ωB97M-V//r2SCAN+rVV10 gives NF$_{3}$ on clean monoclinic HfO$_{2}$($\bar{1}$11) (coverage 0.76 per nm², reacted: split into NO (with O from the surface, unbound) and 3 × F (on Hf), 3 F-N bonds opened) (remark: not checked against measurements; other products may be lower) a reaction energy for chemisorption from the gas, with reaction at the surface (negative = exothermic) of -6.13 eV.
rev-vdW-DF2//r2SCAN+rVV10 gives SiH(NMe2)3 adsorbed on a free monolayer of h-BN (molecularly adsorbed at 0.74 per nm²) (remark: not checked against measurements) an adsorbate binding energy E$_{b}$ (more negative = stronger binding) of -0.52 eV.
r2SCAN ΔSCF on r2SCAN+rVV10 geometries gives an O atom (in C2H4O2; bonded to H and C) of reacted acetic acid (turned into C3H7O2 (with CH3 from the slab, on Si)) on α-cristobalite SiO2(101) with 2.4 OSiMe3 and 2.4 OH per nm² (coverage 0.61 per nm²) (remark: its lab check passed, but had no case like this; one of several forms of this termination; other products may be lower) an O 1s binding energy (referenced to the vacuum level of the adsorbate-free surface, calibrated to one measured line) of 537.55 eV, an E$_{B}$(O 1s) − E$_{B}$(substrate O 1s) of 0.29 eV, a ΔBE_initial(O 1s) vs. substrate peak of 0.04 eV and a final-state contribution to the O 1s core-level shift relative to the substrate peak of 0.25 eV.
HSE06 ΔSCF on r2SCAN geometries predicts that Al on C's site next to interstitial H in C (space group Fd-3m) (charge 0, atom: C with 1 H at 1.10 Å, 3 C at 1.52 to 1.54 Å and 1 Al at 2.01 Å, 1.1 Å from the defect) (remark: such values missed their lab check; it made C-H's shift too negative) has a C 1s core-level shift (CLS) referenced to the ideal bulk crystal of -0.14 eV.
scalar-relativistic PBE0 gives an isolated Y⁰–Cs⁰ atom pair (different orbitals for different spins, lowest state found) (remark: unlike r2SCAN's) a number of excess majority-spin electrons at a distance of 0.6 Å of 2, a number of excess majority-spin electrons at a distance of 1.5 Å of 2 and a number of excess majority-spin electrons at a distance of 1.6 Å of 2.
rev-vdW-DF2 predicts that the decomposition of chemisorbed or physisorbed SiHCl$_{3}$ to surface-bound SiCl$_{3}$ and H on Co/Si-terminated CoSi$_{2}$(110) (remark: not checked against measurements) has a Δ$_{r}$E for separately adsorbed species of -0.87 eV.
r2SCAN with a full core hole gives an O atom (neighbours Ga at 1.87 Å (which has 4 O), Ga at 2.04 Å (5 O), Zn at 2.24 Å (5 O), In at 2.25 Å (6 O), Zn at 2.48 Å (3 O); 3.72 Å from the defect) at an O vacancy (charge 0; the missing O was bonded to 1 In and 2 Zn; nearest metals Zn at 1.4 Å, In at 1.7 Å, Zn at 1.8 Å, In at 3.2 Å and Zn at 3.5 Å) in non-crystalline InGaZnO$_{4}$ formed by cooling at 270 kelvin per picosecond (1 eV broadening, energies calibrated against the measured ZnO peak) (remark: such values missed their lab check; a learned potential made the glass; the structure isn't a minimum in HSE06) an oxygen K-edge photoabsorption onset (defined by σ reaching 0.25 Mb) of 532.23 eV, an intensity-weighted mean energy of the O K-edge absorption (528–548 eV) of 538.48 eV, a location of the 1st of 2 maxima in the O K-edge absorption cross-section of 534.7 eV and an O K-edge absorption peak energy (2nd of 2 peaks) of 538.8 eV.
LAK on r2SCAN geometries gives β-Ga2O3 (C2/m) with Sb on 2.5% of the Ga sites (9.5×10²⁰ cm⁻³) (periodic array of neutral dopants, site beside 6 O, at the undoped r2SCAN lattice, site symmetry m, no spin-orbit coupling) (remark: not checked against measurements) a theoretical mean energy of the Sb s level in the gap (above the valence band edge) of 2.43 eV, a theoretical bottom of the Sb s level in the gap (above the valence band edge) of 2.24 eV, a theoretical top of the Sb s level in the gap (above the valence band edge) of 2.47 eV, a filling of the Sb s level in the gap of 100 % and a share on Sb of the Sb s level in the gap of 36 %.